Simulation summary

Crystal & Symmetry & System & Functional & d$_{min}$(O-Cu) [Å] \\
\hline
Cu & Fm$\bar{3}$m, cubic & interstitial O paired with V substituting for Cu, separated by 1.80 Å, 4 host atoms adjacent to both, 5 Cu around O, 108-site supercell & r2SCAN meta-GGA & 2.00 \\